First-principles data

| Compound | Space group | Functional | Result |
|---|---|---|---|
| BaLaPd4Ge2Si2 | P4/mmm | r2SCAN, harmonic | softest optical mode frequency at the Γ point (r2SCAN, negative for an unstable mode) 63 cm⁻¹; r2SCAN maximum zone-center phonon frequency without the nonanalytic correction 342 cm⁻¹; min. cell-doubling phonon freq. (r2SCAN, imaginary as negative) 16 cm⁻¹; wavenumber of the largest imaginary mode at the r²SCAN level (written as negative, 0 if absent) 0 cm⁻¹; maximum phonon frequency (r2SCAN) 342 cm⁻¹; phonon DOS centroid (r2SCAN) 141 cm⁻¹ |
| tetragonal Bi₄Cu₄O₄S₅ | I4/mmm | r2SCAN+rVV10, harmonic | softest optical mode frequency at the Γ point (r2SCAN, negative for an unstable mode) 10 cm⁻¹; r2SCAN maximum zone-center phonon frequency without the nonanalytic correction 538 cm⁻¹; min. cell-doubling phonon freq. (r2SCAN, imaginary as negative) 4 cm⁻¹; maximum phonon frequency (r2SCAN) 538 cm⁻¹ |
| trigonal SrLa₂Al₃O₉ | P-3m1 | r2SCAN, harmonic | softest optical mode frequency at the Γ point (r2SCAN, negative for an unstable mode) 123 cm⁻¹; r2SCAN maximum zone-center phonon frequency without the nonanalytic correction 741 cm⁻¹; min. cell-doubling phonon freq. (r2SCAN, imaginary as negative) 83 cm⁻¹; wavenumber of the largest imaginary mode at the r²SCAN level (written as negative, 0 if absent) 0 cm⁻¹; maximum phonon frequency (r2SCAN) 766 cm⁻¹; phonon DOS centroid (r2SCAN) 356 cm⁻¹ |
| tetragonal YZrN₂ | P4/nmm | r2SCAN, harmonic | softest optical mode frequency at the Γ point (r2SCAN, negative for an unstable mode) 137 cm⁻¹; r2SCAN maximum zone-center phonon frequency without the nonanalytic correction 511 cm⁻¹; min. cell-doubling phonon freq. (r2SCAN, imaginary as negative) 77 cm⁻¹; wavenumber of the largest imaginary mode at the r²SCAN level (written as negative, 0 if absent) 0 cm⁻¹; maximum phonon frequency (r2SCAN) 584 cm⁻¹; phonon DOS centroid (r2SCAN) 313 cm⁻¹ |